We ran r²SCAN on CuCe₂SbS₅ in No. 46 and found that its minimum Cu–S interatomic distance is 2.22 angstrom, its minimum Sb–S interatomic distance is 2.48 angstrom and its minimum Ce–S interatomic distance is 2.86 angstrom.

We ran r2SCAN+U+rVV10 on Mn₂Rb₃GeBr₉ in No. 164 and found that its minimum Mn–Br interatomic distance is 2.66 angstrom, its minimum Ge–Br interatomic distance is 2.74 angstrom and its minimum Rb–Br interatomic distance is 3.79 angstrom.

When Be₂PtNb₂ in No. 127 is calculated with r²SCAN, the Be–Be nearest-neighbor distance is 2.18 angstrom, the minimum Pt–Be interatomic distance is 2.37 angstrom and the minimum Nb–Be interatomic distance is 2.52 angstrom.

When AgRb₄Cl₆ in No. 128 is calculated with r2SCAN+rVV10, the minimum Ag–Cl interatomic distance is 2.41 angstrom and the minimum Rb–Cl interatomic distance is 3.23 angstrom.

When CuTl₂BrCl₃ in No. 65 is calculated with r2SCAN+U+rVV10, the minimum Cu–Cl interatomic distance is 2.27 angstrom, the minimum Cu–Br interatomic distance is 2.73 angstrom and the minimum Tl–Br interatomic distance is 3.20 angstrom.

We ran r²SCAN on Ga₂Ni₄Sr₃ in No. 12 and found that its minimum Ni–Ga interatomic distance is 2.40 angstrom and its minimum Sr–Ni interatomic distance is 2.99 angstrom.

When Pt₈PdFe₂ in No. 12 is calculated with r²SCAN, the minimum Fe–Pt interatomic distance is 2.64 angstrom and the minimum Pd–Pt interatomic distance is 2.75 angstrom.

When AcCr₃B₄O₁₂ in No. 155 is calculated with r2SCAN+U, the minimum B–O interatomic distance is 1.36 angstrom, the minimum Cr–O interatomic distance is 1.93 angstrom and the minimum Ac–O interatomic distance is 2.49 angstrom.

We ran r2SCAN+rVV10 on AgSb5 in Cmmm and found that its minimum Ag–Sb interatomic distance is 2.99 angstrom and its Sb–Sb nearest-neighbor distance is 2.99 angstrom.

When InBa₃Sb₂O₉ in No. 164 is calculated with r²SCAN, the minimum Sb–O interatomic distance is 2.00 angstrom, the minimum In–O interatomic distance is 2.17 angstrom and the minimum Ba–O interatomic distance is 2.94 angstrom.

When CuTi3V2(PO4)6 in P1 is calculated with r2SCAN+U, the minimum P–O interatomic distance is 1.48 angstrom, the minimum Ti–O interatomic distance is 1.86 angstrom, the minimum Cu–O interatomic distance is 1.91 angstrom and the minimum V–O interatomic distance is 2.11 angstrom.

We ran r²SCAN on Nb4MoRh in P2/m and found that its minimum Nb–Mo interatomic distance is 2.74 angstrom, its Nb–Nb nearest-neighbor distance is 2.78 angstrom and its minimum Nb–Rh interatomic distance is 2.78 angstrom.

We ran r²SCAN on CaGe(BO3)2 in C2/c and found that its minimum B–O interatomic distance is 1.36 angstrom, its minimum Ge–O interatomic distance is 1.86 angstrom and its minimum Ca–O interatomic distance is 2.28 angstrom.

We ran r2SCAN+rVV10 on Cu₂TeBr in No. 99 and found that its minimum Cu–Te interatomic distance is 2.55 angstrom and its minimum Cu–Br interatomic distance is 2.56 angstrom.

We ran r²SCAN on PtPd₃Ca₄ in No. 123 and found that its minimum Ca–Pd interatomic distance is 3.01 angstrom and its minimum Ca–Pt interatomic distance is 3.01 angstrom.

When Ba2ScMg2Bi4 in C2/m is calculated with r2SCAN+rVV10, the minimum Mg–Bi interatomic distance is 2.85 angstrom, the minimum Sc–Bi interatomic distance is 3.10 angstrom and the minimum Ba–Bi interatomic distance is 3.48 angstrom.